Computed values

compound & system & theory & remark & result \\
\hline
interstitial O near the interface of amorphous Al2O3 on amorphous InGa3Zn2O8 & 2.2 Å into the amorphous InGa3Zn2O8 from interface 1, bonded to 1 Al + 1 In + 1 Zn at charge +2, bonded to 2 Al + 1 Ga + 1 Zn at charge -2 & HISS & one site in one model; a metastable level in HSE06; the defect moves or rebonds away from this site; not converged with the cell's size; the same calculation in HSE06 missed its lab check & (+2/+1) charge transition level above the a-InGa₃Zn₂O₈ VBM 1.93 eV \\
near-interfacial O_i defect in an a-HfO₂/a-InGa₃Zn₂O₈ stack & 1.1 Å inward from interface 1 in amorphous InGa₃Zn₂O₈, bonded to 1 Hf + 1 O at q = +2 and to 1 Ga + 1 Hf + 1 In at q = -2 & TASK & one site in one model; the glass itself may hold the carrier; includes a wider rearrangement of the stack; not converged with the cell's size; the same calculation in HSE06 missed its lab check & (0/-2) charge transition level above the a-InGa₃Zn₂O₈ VBM 0.65 eV \\